Calculated properties

## tetragonal Ag2In (I41/amd, tetragonal), (0 0 1) surface plane, t_film = 12.6 Å
HSE06 results
N(E) within ~0.2 eV of EF: 0.304 states/eV per atom

## tetragonal Ta2Si (I4/mcm, tetragonal), Lu_Ta defect, 1 of 16 replaced
SOGGA11 results
N(E) within ~0.4 eV of EF: 0.602 states/eV per atom

## trigonal Pd2AuCuSn4 (P-3m1, trigonal), (10-10) surface plane, t_film = 10.7 Å
r2SCAN results
E_vac − EF: 4.36 eV

## orthorhombic RbTl3Ta2S2Br10 (Pmm2, orthorhombic)
vdW-DF3-opt2 results
remark: doubtful: it includes the strain energy of another functional's geometry
alloy formation enthalpy from the I4mm parent compounds Tl2TaSBr5 and Rb2TaSBr5: 0.619 meV per atom

## cubic YRhZn4 (F-43m, cubic)
GW (G₀W₀@r2SCAN) results
calculated largest energy gap near the Fermi level: 0.800 eV
calculated gap between the highest occupied and lowest unoccupied levels: 0.800 eV

## orthorhombic TiV5W6 (Immm, orthorhombic), (0 0 1) surface plane, t_film = 19.5 Å
r2SCAN results
surface energy per unit area: 3.10 J m-2

## monoclinic KMgCuSe2 (P2/c, monoclinic)
r2SCAN results
isotropic shear modulus μ (Hill approximation): 8.96 GPa
Young's modulus E in the Hill approximation: 23.59 GPa
Poisson's ratio from the Hill-averaged bulk and shear moduli: 0.317
aggregate compressional wave velocity VP: 3.048 km/s
transverse acoustic velocity vT in polycrystalline form: 1.578 km/s
Debye characteristic temperature from elastic data: 176.8 K

## tetragonal Ti2Pd2GaBi (I-42d, tetragonal)
HSE06 results
calculated band gap Eg: 0.69 eV

## tetragonal MnZn3Te4 (P-42m, tetragonal), P_Te defect, 1 of 16 replaced
PBEsol results
cell length a: 6.019 Å
cell parameter along the c axis: 6.087 Å
average distance from the dopant site to its 4 nearest neighbors: 2.326 Å
per-atom volume change ΔV/V0: -2.606 %

## rhombohedral Sc2ZrN2 (R-3m, rhombohedral), (11-20) surface plane, t_film = 6.4 Å
r2SCAN results
E_vac − EF: 3.02 eV

## ZnAl2O4 spinel, Ru_Al defect, 1 of 8 replaced
HSE06 results
calculated largest energy gap near the Fermi level: 2.299 eV
calculated gap between the highest occupied and lowest unoccupied levels: 2.299 eV
total spin magnetic moment of the cell: 1 μB
maximum spin magnetic moment on a single atom: 0.735 μB

## monoclinic TiSnSe4 (P2/c, monoclinic)
MACE-MPA-0+D3(BJ) (machine-learned potential) results
isotropic shear modulus μ (Hill approximation): 17.41 GPa
Young's modulus E in the Hill approximation: 44.21 GPa
Poisson's ratio from the Hill-averaged bulk and shear moduli: 0.269

## orthorhombic WNiGe (Pnma, orthorhombic)
HSE06 results
N(E) within ~0.4 eV of EF: 0.287 states/eV per atom

## monoclinic Bi3SeS3 (P21/m, monoclinic), (0 1 0) surface plane, t_film = 7.7 Å
HSEsol results
calculated band gap Eg: 0.87 eV

## AgCu8 (R-3), (10-11) surface, 7.6 Å film
PBEsol results
surface energy per unit area: 1.92 J m-2

## monoclinic Tl6SePo2 (C2/m, monoclinic), (0 0 1) surface plane, t_film = 8.2 Å
HSE06 results
remark: doubtful: it includes the strain energy of another functional's geometry
surface energy per unit area: 0.22 J m-2